We ran PBE0-D3(BJ) on gaseous Ge(NiPr2)4 and found that its minimum Ge-N distance from the central atom to a ligand is 1.848 Å, its upper end of the range of central Ge to ligand N distances is 1.858 Å, its partial charge on the central Ge from IAO population analysis is 1.26 e and its central-atom Ge charge from Bader charge analysis is 2.19 e.